Calculated properties

crystal, symmetry, case, theory, remark, result
Sr₂Ca₂P₂O, I4/mmm, -, DFT-r2SCAN, -, Sr-projected ⟨ωph⟩ 106 cm^-1; Ca-projected ⟨ωph⟩ 205 cm^-1; P-projected ⟨ωph⟩ 200 cm^-1; O-projected ⟨ωph⟩ 355 cm^-1
Sr2MnWO6, P21/c, -, r²SCAN+U and HSE06, -, wavenumber ν̃ of the most intense IR line 577 cm^-1; infrared intensity IIR of the strongest IR-active phonon 1301 km/mol; total infrared absorption intensity 10534 km/mol; highest polar longitudinal optical phonon frequency 741 cm^-1
Bi₃(TeO₆)(BO₃), P6₃, -, DFT-r2SCAN, signs depend on the cell's orientation, EO coefficient r33 5.96 pm/V; EO coefficient r13 3.41 pm/V; EO coefficient r51 2.10 pm/V; EO coefficient r41 -0.84 pm/V
Co₃MnO₈, R3̄m, at 300 K, r²SCAN+U+rVV10, -, intragranular κ_lat along the a axis (grain size 100 nm) 74 W/m-K; lattice thermal conductivity κL of an individual 100 nm crystallite along the b axis 74 W/m-K; κL along c in a single 100 nm grain 2.2 W/m-K
AlSiSe₃, P3̄1m, at 600 K, r²SCAN+rVV10, -, "median phonon group velocity (heat-carrying modes, minimum-κ direction) 1.9 km/s; median lifetime of heat-carrying phonons along the direction of lowest thermal conductivity 25 ps"
ZnGeF₆, R3̄, -, DFT-r2SCAN, -, highest polar longitudinal optical phonon frequency 690 cm^-1
Hf₆Pt₇Al₁₆, Fm3̄m, -, DFT-r2SCAN, -, one-dimensional r.m.s. amplitude of vibration of hafnium atoms at 298 K 0.068 angstrom; one-dimensional r.m.s. amplitude of vibration of platinum atoms at 298 K 0.068 angstrom; one-dimensional r.m.s. amplitude of vibration of aluminum atoms at 298 K 0.072 angstrom
Zn₂InPN₄, Pmn2₁, p-type conduction, HSE06 with spin–orbit coupling, -, (S²σ/τ)_max at T = 300 K 11 ×10¹⁰ W/(m K² s); (S²σ/τ)_max at T = 600 K 23 ×10¹⁰ W/(m K² s); (S²σ/τ)_max at T = 900 K 32 ×10¹⁰ W/(m K² s)
Al7BN8, Cm, -, DFT-r2SCAN, -, mh* (Fröhlich model) 1.7 m₀; electron effective mass in the Fröhlich model 0.48 m₀
Sm₃(BO₃)S₃, P1̄, at 300 K, DFT-r2SCAN, -, intragranular κ_lat along the a axis (grain size 100 nm) 2.6 W/m-K; lattice thermal conductivity κL of an individual 100 nm crystallite along the b axis 1.7 W/m-K; κL along c in a single 100 nm grain 2.0 W/m-K
Al₂Te₅, C2/m, -, r²SCAN+rVV10, -, F_vib including zero-point energy at 50 K 25 meV atom⁻¹; F_vib including zero-point energy at 100 K 19 meV atom⁻¹; F_vib including zero-point energy at 200 K -8 meV atom⁻¹; F_vib including zero-point energy at 298 K -45 meV atom⁻¹; F_vib including zero-point energy at 600 K -202 meV atom⁻¹; F_vib including zero-point energy at 1000 K -471 meV atom⁻¹
Y3IrO6, R-3, holes, HSE06 with spin–orbit coupling, "The holes are so heavy that they may hop rather than move in bands, which the calculation assumes", S at carrier concentration 1e+18 cm⁻³ and T = 300 K 764 uV/K; S at carrier concentration 1e+19 cm⁻³ and T = 300 K 565 uV/K; S at carrier concentration 1e+20 cm⁻³ and T = 300 K 366 uV/K; S at carrier concentration 1e+21 cm⁻³ and T = 300 K 156 uV/K